Calculated properties

Crystal & Symmetry & System & Theory & Remark & Surface energy [J/m²] & observed \\
\hline
intermetallic CoCuAl$_2$(010) slab & No. 26 & 5.1 Å thick film & vdW-DF-C09 & doubtful: it includes the strain energy of another functional's geometry & 2.17 & - \\
Ga$_2$AlP$_3$ (gallium aluminum phosphide) & No. 119 & (100) facet, 3.9 Å thick film & PBE+D3(BJ) & doubtful: it includes the strain energy of another functional's geometry & 0.88 & - \\
intermetallic LiAg$_2$(0001) slab & No. 164 & 20.6 Å thick film & PBEsol & - & 0.94 & - \\
CoPd & P-6m2 & (11-20) surface, 7.9 Å film & PBE & doubtful: it includes the strain energy of another functional's geometry & 1.87 & - \\
GaAl2P2As & P3m1 & (11-20) surface, 3.9 Å film & PBE & doubtful: it includes the strain energy of another functional's geometry & 0.65 & - \\
intermetallic SrHg(110) slab & No. 221 & 8.5 Å thick film & PBEsol & doubtful: it includes the strain energy of another functional's geometry & 0.59 & - \\
rock-salt InN & Fm-3m & (001) surface, 7.0 Å film & PBEsol & - & 0.93 & - \\
Sc$_2$AlN$_3$ (scandium aluminum nitride) & No. 63 & (001) facet, 8.7 Å thick film & PET-OMat-S (machine-learned potential) & - & 1.01 & - \\
Sb2InP3 & P-6m2 & (11-20) surface, 7.0 Å film & PBE & - & 0.14 & - \\
intermetallic Cu$_3$Ni(111) slab & No. 221 & 6.1 Å thick film & r2SCAN & doubtful: it includes the strain energy of another functional's geometry & 1.72 & - \\
MnP-type nickel monosilicide(001) slab & No. 62 & 8.3 Å thick film & PBEsol & - & 2.18 & - \\
InAlSb2 & R3m & (11-20) surface, 6.8 Å film & PBE & - & 0.44 & - \\
B2 RhIn(110) slab & - & 11.3 Å thick film & PBEsol & - & 1.25 & - \\
Ga$_2$AlAs$_3$ (gallium aluminum arsenide) & No. 44 & (010) facet, 12.1 Å thick film & SevenNet-0 (machine-learned potential) & - & 0.54 & - \\
VNiSi (vanadium nickel silicide) & No. 216 & (110) facet, 7.7 Å thick film & PET-OMat-S (machine-learned potential) & - & 2.04 & - \\
ordered Cd$_{0.6}$Zn$_{0.4}$S(010) slab & No. 8 & 5.9 Å thick film & PET-OMat-S (machine-learned potential) & - & 0.38 & - \\
TaNb2Ru9 & P-3m1 & (0001) surface, 20.0 Å film & SevenNet-0 (machine-learned potential) & - & 2.08 & - \\
NiAs-type chromium antimonide(11$\bar{2}$0) slab & No. 194 & 3.9 Å thick film & MACE-MPA-0 (machine-learned potential) & - & 0.78 & - \\
CuPt-ordered Ga$_{0.5}$Al$_{0.5}$As(11$\bar{2}$0) slab & No. 160 & 16.1 Å thick film & PBE & doubtful: it includes the strain energy of another functional's geometry & 0.65 & - \\
rock-salt barium sulfide(110) slab & No. 225 & 8.9 Å thick film & SevenNet-l3i5 (machine-learned potential) & - & 0.55 & - \\
Y2C electride & R-3m & (11-20) surface, 3.6 Å film & PBE & - & 1.09 & - \\
pyrite palladium diselenide(100) slab & - & 9.5 Å thick film & SevenNet-0 (machine-learned potential) & - & -0.01 & - \\
bcc chromium(111) slab & - & 4.1 Å thick film & r2SCAN & - & 3.57 & Cr (Im-3m): mean surface energy = 2.3 J/m² (solid-vapor, at the melting point) \\
WMo3N4 & P-6m2 & (11-20) surface, 7.1 Å film & MACE-MPA-0 (machine-learned potential) & - & 2.07 & - \\
TaVF (tantalum vanadium fluoride) & No. 8 & (010) facet, 4.6 Å thick film & LDA & - & 1.79 & - \\
fergusonite YNbO4 & C2/c & (010) surface, 10.9 Å film & PBE & doubtful: it includes the strain energy of another functional's geometry & 1.17 & - \\
GaAlPSb(11$\bar{2}$0) slab & No. 160 & 4.1 Å thick film & PBE & doubtful: it includes the strain energy of another functional's geometry & 0.53 & - \\
FeSi-type cobalt monosilicide(001) slab & - & 11.1 Å thick film & PET-OMAD-S (machine-learned potential) & - & 2.18 & - \\
InGa2PSb2 & I-4m2 & (100) surface, 6.4 Å film & PBEsol & - & 0.55 & - \\
InGaTe5 & I-4 & (100) surface, 11.9 Å film & PBE & doubtful: it includes the strain energy of another functional's geometry & 0.15 & - \\
ordered In$_{0.5}$Al$_{0.5}$N(11$\bar{2}$0) slab & No. 156 & 6.6 Å thick film & PBE+D4 & doubtful: it includes the strain energy of another functional's geometry & 1.67 & - \\
epsilon-Au$_3$In(100) slab & - & 7.1 Å thick film & PET-MAD-S 1.6 (machine-learned potential) & - & 0.73 & - \\